K₂NiO₂ in I4/mmm, tetragonal, (110) surface, t_film = 5.5 Å / HSE06 hybrid DFT / E_vac − E_VBM: 5.11 eV
Li₄UO₅ in I4/m, tetragonal, (110) surface, t_film = 18.9 Å / sX-LDA / E_vac − E_VBM: 6.78 eV
CaAg₂SiSe₄ in I222, orthorhombic, (100) surface, t_film = 10.6 Å / rev-vdW-DF2 / E_vac − E_VBM: 5.35 eV
γ-TeO2 in P212121, (100) surface, 8.6 Å film / DFT (PBEsol) / E_vac − E_VBM: 6.45 eV
Mg2RuH6 in Fm-3m, (111) surface, 11.4 Å film / r2SCAN meta-GGA / E_vac − E_VBM: 5.49 eV
CoCrS2Br2 in P21/m, sheet, 1 layer / r2SCAN+rVV10 / E_vac − E_VBM: 6.39 eV
Ga₃Al₂P₂Sb₃ in R3m, rhombohedral, (112̄0) surface, t_film = 8.3 Å / r2SCAN+SOC / E_vac − E_VBM: 5.08 eV
In2S3, As substituting for S (site 3 of 3) in a sheet, 1 in 12 / r2SCAN meta-GGA (remark: doubtful) / E_vac − E_VBM: 6.32 eV
RaAg₂SiSe₄ in I222, orthorhombic, (001) surface, t_film = 8.4 Å / DFT (PBEsol) / E_vac − E_VBM: 5.06 eV
TaGaOCl4, Br substituting for Cl in a sheet, 1 in 16 / r2SCAN+SOC / E_vac − E_VBM: 7.16 eV
SnTeS₄ in C2/m, monoclinic, freestanding sheet, 1L / DFT-LDA / E_vac − E_VBM: 6.02 eV
TlNi3O6 in C2/m, (010) surface, 16.9 Å film / r2SCAN meta-GGA / E_vac − E_VBM: 5.76 eV